DFT results

yttrium scandium indium nitride (YScInN3) (Imm2) / WC / electron effective mass 0.37 m_e
lithium lead oxide (Li2PbO2) (C2/c) / mBJ (remark: doubtful) / hole mass (harmonic mean over directions) 1.984 m_e
indium aluminum selenide (InAlSe3) (C2/m) / HSE06@PBE / theoretical band gap 0.9 eV
InAl3P2As2 (P3m1), on the lattice of GaAl3P2As2 / GW (G₀W₀@PBEsol) / theoretical band gap 1.4 eV
Zn3Cs2N2Se (P6/mmm), pressurized to 1.5 GPa / DFT-LDA / theoretical band gap 0.7 eV
ordered BaSe0.5S0.5 (P4/mmm), ε_biax = +1.2% in the (001) plane / GGA-PBEsol (remark: without LO-TO splitting) / highest zone-center phonon 152 cm-1
lead tin oxide (PbSnO2) (Cmc2_1) / DFT-LDA / volume 17 Å³/atom
ordered W0.8Mo0.2N (P-6m2), ε_biax = -1% in the (0001) plane / LAK / density of states within about 0.2 eV of the Fermi level 0.504 states/eV per atom / mean in-plane stress, positive in tension -6.890 GPa